Computed values

[CHGNet 0.3.0 (machine-learned potential)] cubic antiperovskite Sr3PbO: shear modulus (Hill average) = 16.32 GPa, Young's modulus (Hill average) = 44.25 GPa, elastic constant C11 = 76.95 GPa, elastic constant C12 = 38.10 GPa, elastic constant C44 = 14.53 GPa, Poisson's ratio (Hill average) = 0.355
[PET-OMat-S+D3(BJ) (machine-learned potential)] Sn3SSe5 (space group P3m1): shear modulus (Hill average) = 16.87 GPa, Young's modulus (Hill average) = 42.99 GPa, elastic constant C11 = 107.3 GPa, elastic constant C12 = 34.40 GPa, elastic constant C13 = 18.77 GPa, elastic constant C33 = 21.29 GPa
[GFN1-xTB (tight binding)] Ge7C (space group P-43m): shear modulus (Hill average) = 36.51 GPa, Young's modulus (Hill average) = 95.64 GPa, elastic constant C11 = 125.2 GPa, elastic constant C12 = 63.13 GPa, elastic constant C44 = 40.69 GPa
[PBEsol] TiPdSi (space group F-43m): shear modulus (Hill average) = 62.86 GPa, Young's modulus (Hill average) = 166.7 GPa, elastic constant C11 = 211.7 GPa, elastic constant C12 = 133.3 GPa, elastic constant C44 = 86.26 GPa
[MACE-MPA-0 (machine-learned potential)] YLuSi2O7 (space group C2/m): shear modulus (Hill average) = 63.52 GPa, Young's modulus (Hill average) = 165.8 GPa
[PET-MAD-S 1.6 (machine-learned potential)] Sn2PbSi (space group P-4m2): shear modulus (Hill average) = 19.68 GPa, Young's modulus (Hill average) = 51.47 GPa, elastic constant C11 = 75.85 GPa, elastic constant C12 = 25.85 GPa, elastic constant C13 = 34.79 GPa, elastic constant C33 = 59.39 GPa
[MACE-MPA-0 (machine-learned potential)] PbCuO2 (space group P4/mmm): shear modulus (Hill average) = 37.17 GPa, Young's modulus (Hill average) = 99.58 GPa, elastic constant C11 = 190.0 GPa, elastic constant C12 = 103.9 GPa, elastic constant C13 = 62.86 GPa, elastic constant C33 = 127.7 GPa
[EAM (force field)] CoPtPdNi (space group P4mm): shear modulus (Hill average) = 60.28 GPa, Young's modulus (Hill average) = 164.0 GPa, elastic constant C11 = 291.6 GPa, elastic constant C12 = 128.4 GPa, elastic constant C13 = 174.4 GPa, elastic constant C33 = 225.5 GPa
[CHGNet 0.3.0 (machine-learned potential)] ordered Ba0.5Sr0.5HfO3 (space group P4/mmm): shear modulus (Hill average) = 79.58 GPa, Young's modulus (Hill average) = 204.2 GPa, Poisson's ratio (Hill average) = 0.283, longitudinal speed of sound in a polycrystal = 5.832 km/s, transverse speed of sound in a polycrystal = 3.207 km/s, elastic Debye temperature = 435.9 K
[SevenNet-l3i5 (machine-learned potential)] ordered LiGa0.5Al0.5O2 (space group C2/m): shear modulus (Hill average) = 77.03 GPa, Young's modulus (Hill average) = 194.2 GPa, Poisson's ratio (Hill average) = 0.261, longitudinal speed of sound in a polycrystal = 7.590 km/s, transverse speed of sound in a polycrystal = 4.317 km/s, elastic Debye temperature = 692.9 K
[MACE-MPA-0 (machine-learned potential)] Pb2TaTiO6 (space group Fm-3m): shear modulus (Hill average) = 64.62 GPa, Young's modulus (Hill average) = 170.5 GPa, elastic constant C11 = 241.9 GPa, elastic constant C12 = 115.0 GPa, elastic constant C44 = 65.42 GPa, Poisson's ratio (Hill average) = 0.319
[MACE-MPA-0 (machine-learned potential)] Ti2PdCu (space group Pmm2): shear modulus (Hill average) = 31.84 GPa, Young's modulus (Hill average) = 88.57 GPa, Poisson's ratio (Hill average) = 0.391, longitudinal speed of sound in a polycrystal = 4.919 km/s, transverse speed of sound in a polycrystal = 2.081 km/s, elastic Debye temperature = 284.0 K
[PET-OMat-S (machine-learned potential)] Mn3Fe3Si2 (space group P-6m2): shear modulus (Hill average) = 67.17 GPa, Young's modulus (Hill average) = 177.4 GPa, elastic constant C11 = 278.1 GPa, elastic constant C12 = 149.7 GPa, elastic constant C13 = 76.86 GPa, elastic constant C33 = 323.8 GPa
[PET-OMat-S (machine-learned potential)] ordered Cu2Cd0.5Mg0.5SnS4 (space group P-42m): shear modulus (Hill average) = 24.15 GPa, Young's modulus (Hill average) = 64.27 GPa, elastic constant C11 = 83.33 GPa, elastic constant C12 = 56.12 GPa, elastic constant C13 = 52.37 GPa, elastic constant C33 = 80.76 GPa
[MACE-MPA-0 (machine-learned potential)] In2Ga2SiO8 (space group C2/m): shear modulus (Hill average) = 59.67 GPa, Young's modulus (Hill average) = 157.2 GPa, Poisson's ratio (Hill average) = 0.317, longitudinal speed of sound in a polycrystal = 6.432 km/s, transverse speed of sound in a polycrystal = 3.329 km/s, elastic Debye temperature = 478.6 K
[r²SCAN] ordered In2S1.5Se1.5 (space group R32): shear modulus (Hill average) = 22.70 GPa, Young's modulus (Hill average) = 61.77 GPa, elastic constant C11 = 115.1 GPa, elastic constant C12 = 67.77 GPa, elastic constant C13 = 48.67 GPa
[MACE-MPA-0 (machine-learned potential)] Zr3GeO8 (space group C2/m): shear modulus (Hill average) = 85.25 GPa, Young's modulus (Hill average) = 221.3 GPa, Poisson's ratio (Hill average) = 0.298, longitudinal speed of sound in a polycrystal = 7.473 km/s, transverse speed of sound in a polycrystal = 4.010 km/s, elastic Debye temperature = 576.3 K
[PET-MAD-S 1.6 (machine-learned potential)] In2GaAs3 (space group I-4m2): shear modulus (Hill average) = 29.91 GPa, Young's modulus (Hill average) = 76.42 GPa, elastic constant C11 = 101.0 GPa, elastic constant C12 = 24.85 GPa, elastic constant C13 = 44.43 GPa, elastic constant C33 = 85.97 GPa
[MACE-MPA-0 (machine-learned potential)] MoNi (space group P4/mmm): shear modulus (Hill average) = 79.04 GPa, Young's modulus (Hill average) = 213.6 GPa, elastic constant C11 = 365.4 GPa, elastic constant C12 = 171.2 GPa, elastic constant C13 = 181.5 GPa, elastic constant C33 = 353.2 GPa
[PBE] rubidium fluoride (space group Fm-3m), in the unit cell of CsF: shear modulus (Hill average) = 6.80 GPa, Young's modulus (Hill average) = 16.11 GPa, elastic constant C11 = 12.94 GPa, elastic constant C12 = 6.30 GPa, elastic constant C44 = 10.95 GPa; vs measured: unstrained RbF (NaCl structure, Fm-3m): shear modulus = 12.84 GPa (polycrystal, 298 K, Voigt-Reuss-Hill average of single-crystal constants, from single-crystal elastic constants), Young's modulus = 33.35 GPa (polycrystal, 298 K, Voigt-Reuss-Hill average of single-crystal constants, from single-crystal elastic constants)
[PBEsol] ordered Cd0.25Zn0.75F2 (space group C2/m): shear modulus (Hill average) = 30.76 GPa, Young's modulus (Hill average) = 83.55 GPa, Poisson's ratio (Hill average) = 0.358, longitudinal speed of sound in a polycrystal = 5.222 km/s, transverse speed of sound in a polycrystal = 2.455 km/s
[PBE] ordered Mg0.5Hg0.5S (space group P-4m2), in the unit cell of CdHgS2: shear modulus (Hill average) = 18.55 GPa, Young's modulus (Hill average) = 48.13 GPa, elastic constant C11 = 71.16 GPa, elastic constant C12 = 17.34 GPa, elastic constant C13 = 31.71 GPa
[GFN1-xTB (tight binding)] 3C-silver: shear modulus (Hill average) = 23.56 GPa, Young's modulus (Hill average) = 66.05 GPa, elastic constant C11 = 132.0 GPa, elastic constant C12 = 102.4 GPa, elastic constant C44 = 32.13 GPa; vs measured: shear modulus = 30.3 GPa (fcc), Young's modulus = 80 GPa (fcc, 293 K), C11 = 124 GPa (single crystal, 300 K), C12 = 91.5 GPa (single crystal, 293 K, ultrasonic), C44 = 46.12 GPa (single crystal, 293 K, adiabatic)
[MACE-MPA-0 (machine-learned potential)] BaPbGe2O6 (space group P4/mmm): shear modulus (Hill average) = 88.36 GPa, Young's modulus (Hill average) = 223.2 GPa, elastic constant C11 = 219.2 GPa, elastic constant C12 = 123.7 GPa, elastic constant C13 = 123.5 GPa, elastic constant C33 = 231.6 GPa